When C on Si's site next to Ge on Si's site in β-Si3N4 (space group P63/m) is calculated with PBE0, the association energy for C_Si[+1] + Ge_Si[0] → (C_Si–Ge_Si)[+1] (energy released on pairing) is 0.27 eV, the association energy for C_Si[0] + Ge_Si[0] → (C_Si–Ge_Si)[0] (energy released on pairing) is 0.15 eV, the association energy for C_Si[-1] + Ge_Si[0] → (C_Si–Ge_Si)[-1] (energy released on pairing) is 0.34 eV and the association energy for C_Si[-2] + Ge_Si[0] → (C_Si–Ge_Si)[-2] (energy released on pairing) is 0.36 eV. We ran r2SCAN+rVV10 with HSE06 band edges on the point defect V_P in P2S7 (space group P2_1/c) (4e site at (0.34, 0.71, 0.82), most favorable growth conditions for the defect) (remark: From another starting structure this defect rearranged the whole cell, so a lower form exists, its energies are upper limits, and its levels may be wrong) and found that its formation energy at the VBM for charge state +1 is 0.02 eV, its formation energy at the VBM for charge state 0 is 1.28 eV and its formation energy at the VBM for charge state -1 is 2.81 eV.